Simulation summary

Compound; Space group; Case; Theory; Remark; Result
pristine Si0.5Ge0.5(100) with buckled dimers in a p(2×2) arrangement; -; "surface Ge atom (bonded to Si and 2 Ge, and to O of the adsorbate; 0.6 Å below the adsorbate-free surface's top heavy atom) beside intact adsorbed O2, coverage 0.82 per nm²"; r²SCAN on r²SCAN+rVV10 geometries; "one random arrangement of the alloy; at best metastable, as a reacted form is lower"; "Bader charge of Ge (ground state) 0.41 e; Bader charge of Ge (with the core hole, counting its charge) 0.09 e"
α-quartz GeO2; -; F atom occupying an O lattice site complexed with an O vacancy defect (F_{O}–Vac_{O}), charge +1, atom: Ge with 3 O at 1.74 to 2.04 Å and 1 Ge at 2.48 Å, part of the defect; DFT-r2SCAN; -; "Bader charge of Ge (ground state) 1.76 e; change in the Bader charge of Ge (from the perfect crystal) -0.76 e"
MoC; P-6m2; Ge on Mo's site; DFT-r2SCAN; -; "Bader charge of Ge 0.96 e; magnetic moment of Ge 0 μB; relaxation volume 1.0 Å³; shortest Ge-C distance 2.28 Å; shortest Ge-Mo distance 2.79 Å"